Calculated properties

With DFT (r2SCAN), we obtain for BeMg2TeO6 (Pnma) an ion-clamped dielectric constant (r²SCAN) of 3.28.

Calculations on Sr2PCl (R-3m) with DFT (r2SCAN) yield an ion-clamped dielectric constant (r²SCAN) of 4.75.

With DFT (r2SCAN), we obtain for ZnHfN2 (P3m1) an ion-clamped dielectric constant (r²SCAN) of 7.45.

With DFT (r2SCAN), we obtain for LiAlSe2 (lithium aluminum diselenide) (I-42d) an ion-clamped dielectric constant (r²SCAN) of 4.58.

Calculations on MgTi2O10As2 (P21/c) with DFT (r2SCAN) yield an ion-clamped dielectric constant (r²SCAN) of 3.73.

With DFT (r2SCAN), we obtain for Tl2InBr3 (P-3m1) an ion-clamped dielectric constant (r²SCAN) of 6.16.

With DFT (r2SCAN), we obtain for Cd2Rb2O3 (P21/c) an ion-clamped dielectric constant (r²SCAN) of 4.25.

With DFT (r2SCAN), we obtain for AgPS3 (C2/m) an ion-clamped dielectric constant (r²SCAN) of 5.63.